Calculated properties

We ran harmonic transition-state theory on rev-vdW-DF2 on the reaction Al(CH3)* → Al* + CH3* on Al-terminated γ-TiAl(110) precovered with 11.0 C per nm² (1.37 nm² cell) (remark: this method missed its lab check on clean surfaces' barriers; the surface itself rearranges; the layer rearranges into a lower form than its reference; the layer has a lower arrangement that the search missed; the saddle has no imaginary mode on a rigid slab; counts from the reactant's rearranged layer; may include a further rebuilding of the surface; may be too fast, as any rise to the separated fragments isn't counted) and found that its log10 of the forward rate constant in s⁻¹ (200 °C) is 0.6, its log10 of the forward rate constant in s⁻¹ (300 °C) is 2.6 and its log10 of the forward rate constant in s⁻¹ (400 °C) is 4.0.
We ran harmonic transition-state theory on r²SCAN+rVV10//rev-vdW-DF2 on the elementary step Co(CH2CHCH2)(CO)3* → Co(CH2CHCH)(CO)3* + H* on the Si-terminated (111) surface of CoSi2 at a preadsorbed Si coverage of 16.1 nm⁻² (1.49 nm² cell) (remark: the same calculation in rev-vdW-DF2 missed its lab check on clean surfaces' barriers; the barrier may be too low, as DFT didn't follow the whole path; may be too fast, as any rise to the separated fragments isn't counted) and found that its log10 of the forward rate constant in s⁻¹ (200 °C) is 7.3, its log10 of the forward rate constant in s⁻¹ (300 °C) is 8.3, its log10 of the forward rate constant in s⁻¹ (400 °C) is 9.0 and its log10 of the reaction probability per collision from the gas (300 °C) is -0.2.
We ran harmonic transition-state theory on rev-vdW-DF2 on IrH(CO)4* → IrH(CO)3* + CO* on NH-precovered Ir(111) (5.8 NH/nm²) (1.03 nm² cell) (remark: this method missed its lab check on clean surfaces' barriers; the layer rearranges into a higher form than its reference, and a lower one may exist; an adsorbed state may be short-lived; an earlier saddle may be higher; may be too fast, as any rise to the separated fragments isn't counted) and found that its log10 of the forward rate constant in s⁻¹ (200 °C) is 11.7, its log10 of the forward rate constant in s⁻¹ (300 °C) is 11.9 and its log10 of the forward rate constant in s⁻¹ (400 °C) is 12.1.
When Al(C2H5)3* dissociation to Al(C2H5)2* and C2H5* on Al-precovered, Al-terminated Al3Ta(110) (17.2 added atoms/nm²) (1.4 nm² cell) is calculated with harmonic transition-state theory on optB88-vdW//rev-vdW-DF2 (remark: the same calculation in rev-vdW-DF2 missed its lab check on clean surfaces' barriers; the surface itself rearranges; may be too fast, as any rise to the separated fragments isn't counted), the log10 of the forward rate constant in s⁻¹ (200 °C) is 10.6, the log10 of the forward rate constant in s⁻¹ (300 °C) is 10.9, the log10 of the forward rate constant in s⁻¹ (400 °C) is 11.1 and the log10 of the reaction probability per collision from the gas (300 °C) is 0.0.
When the cleavage of adsorbed diethylaluminum cyclopentadienyl into Al(C2H5)(Cp)* and C2H5* on the Al/Ru-terminated (110) surface of RuAl is calculated with harmonic transition-state theory on optB88-vdW//rev-vdW-DF2 (remark: the same calculation in rev-vdW-DF2 missed its lab check on barriers; an adsorbate's ring lies on the surface, and has nearly left its metal), the log10 of the forward rate constant in s⁻¹ (200 °C) is 12.0, the log10 of the forward rate constant in s⁻¹ (300 °C) is 12.2, the log10 of the forward rate constant in s⁻¹ (400 °C) is 12.4 and the log10 of the backward rate constant in s⁻¹ (300 °C, per site at unit coverages) is 10.1.
We ran harmonic transition-state theory on rev-vdW-DF2 on the reaction HCOOH* → HCO* + OH* on Ru(10-15) precovered with 1.8 (Cp) per nm² (1.69 nm² cell) (remark: this method missed its lab check on clean surfaces' barriers) and found that its log10 of the forward rate constant in s⁻¹ (200 °C) is 9.2, its log10 of the forward rate constant in s⁻¹ (300 °C) is 9.9, its log10 of the forward rate constant in s⁻¹ (400 °C) is 10.4 and its log10 of the backward rate constant in s⁻¹ (300 °C, per site at unit coverages) is -1.2.
When the reaction Mo(PhEt)2* + O* → Mo(PhEt)* + cyclo[C(CH2CH3)(O)CHCHCHCHCH]* on Mo(110) precovered with 9.1 O per nm² (1.75 nm² cell, PhEt: ethylbenzene) is calculated with harmonic transition-state theory on optB88-vdW//rev-vdW-DF2 (remark: the same calculation in rev-vdW-DF2 missed its lab check on clean surfaces' barriers; includes a transfer of charge that depends on the cell, and is probably overstated; the path may rise further; only an estimate, as no saddle converged; may be too fast, as any rise to the separated fragments isn't counted), the log10 of the forward rate constant in s⁻¹ (200 °C, per site at unit coverages) is -6.6, the log10 of the forward rate constant in s⁻¹ (300 °C, per site at unit coverages) is -3.3 and the log10 of the forward rate constant in s⁻¹ (400 °C, per site at unit coverages) is -1.0.
When dissociation of adsorbed CN into C and N adatoms on the Al-terminated NiAl(100) surface is calculated with harmonic transition-state theory on rev-vdW-DF2 (remark: this method missed its lab check on barriers), the log10 of the forward rate constant in s⁻¹ (200 °C) is -4.3, the log10 of the forward rate constant in s⁻¹ (300 °C) is -1.2, the log10 of the forward rate constant in s⁻¹ (400 °C) is 0.9 and the log10 of the backward rate constant in s⁻¹ (300 °C, per site at unit coverages) is -11.4.
We ran harmonic transition-state theory on RPBE//rev-vdW-DF2 on the reaction Mo((CH3)3CN)2(N(CH3)2)2* → Mo((CH3)3CN)2(CH3NCH2)(N(CH3)2)* + H* on Si-terminated Mo3Si(110) (remark: the reactant is unbound in this method, so this means little) and found that its log10 of the forward rate constant in s⁻¹ (200 °C) is 7.3, its log10 of the forward rate constant in s⁻¹ (300 °C) is 8.3 and its log10 of the forward rate constant in s⁻¹ (400 °C) is 9.1.
When the MoSi2(110) surface step N(CH3)2(a) → CH3NCH2(a) + H(a) (tetragonal phase, Mo/Si-terminated) is calculated with harmonic transition-state theory on RPBE//rev-vdW-DF2, the log10 of the forward rate constant in s⁻¹ (200 °C) is 2.5, the log10 of the forward rate constant in s⁻¹ (300 °C) is 4.1, the log10 of the forward rate constant in s⁻¹ (400 °C) is 5.3 and the log10 of the backward rate constant in s⁻¹ (300 °C, per site at unit coverages) is 4.4.
We ran harmonic transition-state theory on rev-vdW-DF2 on the reaction C2* → 2 C* on Si/Ti-terminated Ti5Si3(0001) (remark: this method missed its lab check on barriers; the program warned about an electronic state; an adsorbed atom has sunk below the surface) and found that its log10 of the forward rate constant in s⁻¹ (200 °C) is 9.4, its log10 of the forward rate constant in s⁻¹ (300 °C) is 10.1, its log10 of the forward rate constant in s⁻¹ (400 °C) is 10.5 and its log10 of the backward rate constant in s⁻¹ (300 °C, per site at unit coverages) is -21.8.
When *CH3CH → *CH3C + *H over Rh(100) is calculated with harmonic transition-state theory on rev-vdW-DF2 (remark: this method missed its lab check on barriers), the log10 of the forward rate constant in s⁻¹ (200 °C) is 13.0, the log10 of the forward rate constant in s⁻¹ (300 °C) is 13.1, the log10 of the forward rate constant in s⁻¹ (400 °C) is 13.1 and the log10 of the backward rate constant in s⁻¹ (300 °C, per site at unit coverages) is 4.9.
We ran harmonic transition-state theory on r²SCAN+rVV10//rev-vdW-DF2 on the reaction Al(N(CH3)2)2(dmap)* → Al(N(CH3)2)(dmap)* + N(CH3)2* on Al-terminated Ni2Al3(10-11) (dmap: 1-dimethylamino-2-propoxide) (remark: the same calculation in rev-vdW-DF2 missed its lab check on barriers; the barrier may be far too high, as the path may not begin at the reactant's lowest pose) and found that its log10 of the forward rate constant in s⁻¹ (200 °C) is 1.1, its log10 of the forward rate constant in s⁻¹ (300 °C) is 3.1, its log10 of the forward rate constant in s⁻¹ (400 °C) is 4.5, its log10 of the backward rate constant in s⁻¹ (300 °C, per site at unit coverages) is -0.9 and its log10 of the reaction probability per collision from the gas (300 °C) is 0.0.
We ran harmonic transition-state theory on rev-vdW-DF2 on the elementary step Al(C2H5)2Cl* → Al(C2H5)2* + Cl* on the Al/Cu-terminated η2-CuAl(001) surface, with cell axes ordered b < c < a (remark: this method missed its lab check on barriers) and found that its log10 of the forward rate constant in s⁻¹ (200 °C) is 6.1, its log10 of the forward rate constant in s⁻¹ (300 °C) is 7.3, its log10 of the forward rate constant in s⁻¹ (400 °C) is 8.1, its log10 of the backward rate constant in s⁻¹ (300 °C, per site at unit coverages) is 8.3 and its log10 of the reaction probability per collision from the gas (300 °C) is 0.0.
We ran harmonic transition-state theory on rev-vdW-DF2 on Al(CH3)F* dissociation into AlF* and CH3* on Pt(111) (remark: this method missed its lab check on barriers; a bond is so stretched that an adsorbate may be little more than its pieces) and found that its log10 of the forward rate constant in s⁻¹ (200 °C) is 12.4, its log10 of the forward rate constant in s⁻¹ (300 °C) is 12.4 and its log10 of the forward rate constant in s⁻¹ (400 °C) is 12.4.
When the reaction H2* → 2 H* on Si-terminated tetragonal WSi2(112) precovered with 7.2 F per nm² (1.24 nm² cell) is calculated with harmonic transition-state theory on rev-vdW-DF2 (remark: this method missed its lab check on clean surfaces' barriers; the surface itself rearranges; may include a further rebuilding of the surface), the log10 of the forward rate constant in s⁻¹ (200 °C) is 0.0, the log10 of the forward rate constant in s⁻¹ (300 °C) is 1.7, the log10 of the forward rate constant in s⁻¹ (400 °C) is 3.0, the log10 of the backward rate constant in s⁻¹ (300 °C, per site at unit coverages) is -0.2 and the log10 of the reaction probability per collision from the gas (300 °C, if the layer doesn't block it) is -10.1.
We ran harmonic transition-state theory on r²SCAN+rVV10//rev-vdW-DF2 on the reaction ZrI4* + AlH2* → AlH2I* + ZrI3* on Al-terminated D023-ZrAl3(110) (remark: the same calculation in rev-vdW-DF2 missed its lab check on barriers) and found that its log10 of the forward rate constant in s⁻¹ (200 °C, per site at unit coverages) is 2.0, its log10 of the forward rate constant in s⁻¹ (300 °C, per site at unit coverages) is 3.9, its log10 of the forward rate constant in s⁻¹ (400 °C, per site at unit coverages) is 5.2 and its log10 of the backward rate constant in s⁻¹ (300 °C, per site at unit coverages) is 4.1.
We ran harmonic transition-state theory on rev-vdW-DF2 on the Nb(CH3)3Cl2* → Nb(CH2)(CH3)2Cl2* + H* step on Si-terminated NbSi2(10-12) at a N(CH3)2 precoverage of 3.3 nm⁻² (1.53 nm² cell) (remark: this method missed its lab check on clean surfaces' barriers; the layer rearranges into a higher form than its reference, and a lower one may exist; the search may have missed a lower arrangement of the layer; may be too fast, as any rise to the separated fragments isn't counted) and found that its log10 of the forward rate constant in s⁻¹ (200 °C) is 9.3, its log10 of the forward rate constant in s⁻¹ (300 °C) is 10.0, its log10 of the forward rate constant in s⁻¹ (400 °C) is 10.5 and its log10 of the reaction probability per collision from the gas (300 °C, if the layer doesn't block it) is -4.9.
We ran harmonic transition-state theory on RPBE//rev-vdW-DF2 on the reaction Sc(Me-amd)Cp2* → Sc(cyclo[CCHCHCHCH])(Me-amd)(Cp)* + H* on Al/Sc-terminated Al3Sc(111) precovered with 2.5 CH3CH(CH2)CH3 per nm² (2.03 nm² cell, Me-amd: N,N'-dimethylacetamidinate) (remark: may be too fast, as any rise to the separated fragments isn't counted; the reactant is unbound in this method, so this means little) and found that its log10 of the forward rate constant in s⁻¹ (200 °C) is -6.1, its log10 of the forward rate constant in s⁻¹ (300 °C) is -2.8 and its log10 of the forward rate constant in s⁻¹ (400 °C) is -0.4.
We ran harmonic transition-state theory on optB88-vdW//rev-vdW-DF2 on Al(C2H5)3* → Al(C2H5)2* + C2H5* on the (110) face of CoAl, Al/Co-terminated, with 2.2 CH2CHCH2 nm⁻² preadsorbed (0.91 nm² cell) (remark: the same calculation in rev-vdW-DF2 missed its lab check on clean surfaces' barriers; an adsorbed state may be short-lived; no saddle, as the path falls straight to the products; may be too fast, as any rise to the separated fragments isn't counted) and found that its log10 of the forward rate constant in s⁻¹ (200 °C) is 8.7, its log10 of the forward rate constant in s⁻¹ (300 °C) is 9.1 and its log10 of the forward rate constant in s⁻¹ (400 °C) is 9.4.